Calculated properties

r2SCAN meta-GGA predicts that the (130) face of ScFe<sub>4</sub>Si<sub>2</sub> in Pnnm has an E<sub>surf</sub> of 2.15 J/m^2.
r2SCAN meta-GGA gives the (11-20) surface of BaAg2Zn3 in P6/mmm an E<sub>surf</sub> of 0.67 J/m^2.
r2SCAN meta-GGA gives the (30-31) face of SrSn<sub>3</sub>O<sub>4</sub> in P-62c (remark: perhaps lowered by a distortion) an E<sub>surf</sub> of 0.59 J/m^2.
r2SCAN meta-GGA gives the (312) face of ZrW<sub>7</sub> in P4/mmm an E<sub>surf</sub> of 3.40 J/m^2.
r²SCAN+rVV10 gives the (0001) face of SrMg<sub>2</sub>Sb<sub>2</sub> in P-3m1 an E<sub>surf</sub> of 0.66 J/m^2.
r2SCAN meta-GGA predicts that the (21-30) face of Zr<sub>6</sub>CuPb<sub>2</sub> in P-62m has an E<sub>surf</sub> of 1.61 J/m^2.
r2SCAN meta-GGA gives the (001) face of SrNi<sub>2</sub>P<sub>2</sub> in Immm (spin-unpolarized) an E<sub>surf</sub> of 0.92 J/m^2.
r²SCAN+U predicts that the (011) surface of CaLaMnNbO6 in Pc (remark: may be polar) has an E<sub>surf</sub> of 1.24 J/m^2.
r2SCAN meta-GGA gives the (130) face of HoTiFe<sub>8</sub>Co<sub>3</sub> in Imm2 an E<sub>surf</sub> of 2.24 J/m^2.
r2SCAN meta-GGA gives the (10-11) face of CaIn<sub>2</sub>P<sub>2</sub> in P6<sub>3</sub>/mmc (remark: may be polar) an E<sub>surf</sub> of 0.85 J/m^2.
r²SCAN+rVV10 predicts that the (10-17) surface of Ag2TcCl6 in R-3 has an E<sub>surf</sub> of 0.26 J/m^2.
r²SCAN+rVV10 gives the (110) face of half-Heusler NbRuSb an E<sub>surf</sub> of 2.24 J/m^2.